Bi3S3O2 (I4/mmm), -3% uniaxial strain parallel to [100]
functional: PET-OMAD-S+D3(BJ) (machine-learned potential)
energy relative to the unstrained cell: 4.472 meV/atom
uniaxial stress, positive in tension: -2.539 GPa

ZrS3 (P21/m), ε = +2.25% along [100], all other strain components zero
functional: rev-vdW-DF2
energy relative to the unstrained cell: 3.233 meV/atom
uniaxial stress, positive in tension: 2.139 GPa

Mg2AgZn2Hg (C2/m), +2.25% (001) biaxial strain
functional: DFT (PBEsol)
remark: doubtful
energy relative to the unstrained cell: 8.616 meV/atom

GaB4As3PSb (P1), -0.8% uniaxial strain parallel to [100]
functional: SG4
energy relative to the unstrained cell: 0.576 meV/atom
uniaxial stress, positive in tension: -1.466 GPa

Ga4CO4 (I-4), ε = +1.5% along [110], all other strain components zero
functional: DFT (PBEsol)
energy relative to the unstrained cell: 1.682 meV/atom
uniaxial stress, positive in tension: 2.757 GPa

HfTiSi2S8 (I-4m2), ε = -2.25% along [100], all other strain components zero
functional: DFT (PBEsol)
energy relative to the unstrained cell: 5.179 meV/atom
uniaxial stress, positive in tension: -3.901 GPa

L12 HfPt3 (Pm-3m), -2.25% biaxial strain parallel to (001), zero out-of-plane strain
functional: SevenNet-0 (machine-learned potential)
energy relative to the unstrained cell: 27.61 meV/atom
mean in-plane stress, positive in tension: -12.82 GPa

Mg6Ga3Si2Ge (C2), -2.4% (001) biaxial strain
functional: PET-OMAD-S (machine-learned potential)
energy relative to the unstrained cell: 8.825 meV/atom
mean in-plane stress, positive in tension: -3.207 GPa

NaInSe2 (P-3m1), -1% (0001) biaxial strain
functional: DFT (PBEsol)
energy relative to the unstrained cell: 1.653 meV/atom
mean in-plane stress, positive in tension: -1.125 GPa

alpha′-Ga2S3 (Cc), +2.4% (001) biaxial strain
functional: DFT (PBEsol)
energy relative to the unstrained cell: 4.646 meV/atom
mean in-plane stress, positive in tension: 1.339 GPa

BaPt2As (I-42d), ε = -3% along [110], all other strain components zero
functional: DFT-LDA
remark: doubtful
energy relative to the unstrained cell: 7.603 meV/atom

anatase TiO2 (I41/amd), -1% (100) biaxial strain
functional: PET-MAD-S 1.6 (machine-learned potential)
energy relative to the unstrained cell: 2.176 meV/atom
mean in-plane stress, positive in tension: -3.112 GPa